First-principles data

crystal, space group, case, method, remark, result
NiPdTe(001), Pnma, Te termination above Pd, r2SCAN, -, γ_surf 1.1 J m-2
ZnS, -, "Al migration by the interstitial mechanism, zinc-blende, charge +3", HSE06, "In r2SCAN a form with the displaced host atom further from the guest, or the host further rearranged, lies up to 0.3 eV below the lowest compact form; this method missed its lab check", migration energy for three-dimensional diffusion 1.72 eV
Ag2SiS3(010), Cc, S termination above SiS, r2SCAN, -, γ_surf 0.4 J m-2
BaMgBiF, P4/nmm, F vacancy, r2SCAN+rVV10 with HSE06 band edges, -, E(+1/0) - E_VBM 1.01 eV; E_CBM - E(+1/0) 0.49 eV